First-principles data

r2SCAN run on Ba4PbTi3O12 (space group No. 229) finished: m_e* = 0.39 mₑ
r²SCAN+rVV10 run on Ba2OTe (space group No. 129) finished: m_e* = 0.39 mₑ